DFT results

| Crystal | Symmetry | Case | Method | Remark | Result | experiment |
|---|---|---|---|---|---|---|
| rhombohedral In3ScO6 | R-3, no. 148 | - | DFT-r2SCAN | - | direction-averaged hole mass mh (harmonic mean) 2.129 m_0; G_Hill 64.37 GPa; VRH Young's modulus 171.2 GPa; c11 267.1 GPa; c12 122.1 GPa | - |
| tetragonal SrNiCoSn2 | P4/nmm, no. 129 | cell parameters taken from SrNiIrSn2 | DFT-PBEsol | - | average DOS within approximately ±0.2 eV of the Fermi level 0.912 states/eV per atom | - |
| monoclinic C3H6O | P21/c, no. 14 | at a pressure of 6 GPa | HSE06+D3(BJ) | - | calculated minimum direct band gap 5.200 eV | - |
| TiNb3Co7Cu | R3m | -1.5% uniaxial strain along [11-20] | DFT-r2SCAN | - | unit cell dimension a 4.734 Å; length of lattice vector c 23.10 Å; D_calc 9.008 g/cm^3; avg. NN distance rNN 2.431 Å; shortest Ti–X distance (X in the first shell) 2.629 Å; longest Ti bond length in the first coordination shell 2.889 Å | - |
| orthorhombic La3NbO7 | Cmcm, no. 63 | - | DFT-PBEsol | doubtful | average electron effective mass 1.46 m_0 | - |
| monoclinic GdNbS4 | C2/c, no. 15 | - | DFT-HSE06 | - | calculated energy band gap 0.72 eV | - |
| monoclinic Ce2Ru2Al2C | C2/m, no. 12 | - | DFT-PBEsol | - | spin polarization around the Fermi energy 47.12 %; maximum spin magnetic moment on a single atom 0.373 μB | - |
| Ca3Au2AgTl3 | P-62m | +1.5% biaxial strain in the (0001) plane | DFT-PBEsol | - | calculated energy band gap 0.00 eV | - |
| HfZr2N | Immm | +0.75% biaxial strain in the (001) plane | DFT-r2SCAN | - | calculated energy band gap 0.00 eV | - |
| AlSeF | P-1 | - | HSE06+D3(BJ) | - | mean atomic volume 18.2 Å3/atom | - |
| zinc-blende cadmium(II) selenide | F-43m, no. 216 | - | DFT-PBEsol | doubtful: it includes the strain energy of another functional's geometry | E − E(NiAs-type) -123.4 meV/atom | - |
| C13H11Br2N2Sb | Cm | +0.8% biaxial strain in the (001) plane | DFT-HSE06 | - | calculated energy band gap 2.99 eV | - |
| beta-krypton(II) fluoride | P42/mnm, no. 136 | at a pressure of 1 GPa | rev-vdW-DF2 | - | direction-averaged hole mass mh (harmonic mean) 1.961 m_0 | - |
| zeta-dimanganese nitride | Pbcn, no. 60 | - | optB88-vdW | - | average DOS within approximately ±0.4 eV of the Fermi level 0.836 states/eV per atom; spin polarization around the Fermi energy 5.72 %; maximum spin magnetic moment on a single atom 2.073 μB | ordered moment = 1.6 μB (orthorhombic, for Mn, 120 K) |
| cubic potassium hexafluoropalladate(IV) | Fm-3m, no. 225 | - | DFT-PBEsol | - | compression modulus 20 GPa | - |
| Chevrel-phase Mo3S4 | - | - | DFT-r2SCAN | - | formation energy -0.80 eV/atom | - |
| Heusler MnCo2Ge | - | (111) biaxial strain, ε = -2% | HISS | - | average DOS within approximately ±0.2 eV of the Fermi level 0.446 states/eV per atom; spin polarization around the Fermi energy -54.52 %; maximum spin magnetic moment on a single atom 4.103 μB | unstrained MnCo2Ge (L21, Fm-3m): ordered moment = 3.6 μB (for Mn) |
| tetragonal Cr2Au3Cu | P4/mmm, no. 123 | - | DFT-PBEsol | not the ground state | average DOS within approximately ±0.2 eV of the Fermi level 0.793 states/eV per atom; spin polarization around the Fermi energy 50.14 %; maximum spin magnetic moment on a single atom 3.311 μB | - |
| Ru3Cu2Co7 | P3m1 | - | DFT-r2SCAN | - | average DOS within approximately ±0.4 eV of the Fermi level 0.862 states/eV per atom; spin polarization around the Fermi energy -33.36 %; maximum spin magnetic moment on a single atom 1.874 μB | - |
| hexagonal BaRh3Zn2 | P6/mmm, no. 191 | - | DFT-HSE06 | without LO-TO splitting | highest Γ-point phonon frequency 261 cm^-1 | - |
| tetragonal Cu2Ag | I4/mmm, no. 139 | - | PET-OMat-S (machine-learned potential) | - | formation energy 0.08 eV/atom | - |
| hexagonal Na3Ba3As2Bi | P-62m, no. 189 | - | BEEF-vdW | - | mean atomic volume 33.2 Å3/atom | - |
| tetragonal BeHgSi2As4 | I-4, no. 82 | - | MACE-MPA-0 (machine-learned potential) | - | c44 38.25 GPa; Poisson's ratio (Hill) 0.316; longitudinal wave velocity of the polycrystalline aggregate 4.572 km/s; shear sound speed (polycrystalline) 2.372 km/s; elastic Debye temperature θD 281.5 K | - |
| trigonal CrVZrN3 | P3m1, no. 156 | - | RPA@PBEsol | doubtful: it includes the strain energy of another functional's geometry | formation energy -1.02 eV/atom | - |
| rhombohedral Ta4SiC5 | R3m, no. 160 | - | r2SCAN+rVV10 | - | mean atomic volume 12.7 Å3/atom | - |
| ZnCN2 | P63/mmc | - | DFT (LDA) | - | compression modulus 136 GPa | - |
| monoclinic Sr2LaWO6 | C2/m, no. 12 | - | MS-B86bl | - | average DOS within approximately ±0.2 eV of the Fermi level 0.433 states/eV per atom | - |
| tetragonal ordered La2Ni3AuSi0.5Ge3.5 | I-42m, no. 121 | (001) biaxial strain, ε = +1% | DFT-r2SCAN | - | perpendicular strain ε⊥ along the (001) normal -1.002 % | - |
| monoclinic RbGdSeS | P2/m, no. 10 | cell parameters taken from CsGdSeS | LDA+U+SOC | - | total magnetic moment per atom 1.74 μB/atom | - |
| cubic Pu4BiPb3 | Pm-3m, no. 221 | - | rVV10 | not the ground state | mean atomic volume 34.0 Å3/atom | - |
| monoclinic ordered Hf0.5Ti0.5S1.5Se0.5 | Pm, no. 6 | - | HSE06+D3 | - | calculated minimum direct band gap 0.931 eV | - |
| RbKAuBr4 | Pmmm | - | MACE-MPA-0 (machine-learned potential) | - | mean atomic volume 38.9 Å3/atom | - |